Calculated properties

At the HSE06 on r²SCAN geometries level, an O atom (bonded to 2 In and 2 Zn at 2.02 to 2.19 Å) in a-InGaZnO₄ (low density, 5.53 g/cc) (quenched structure 7, no defects) (remark: such values missed their lab check; a learned potential made the glass) shows a nuclear quadrupole coupling constant C_Q of ¹⁷O of 1.51 MHz.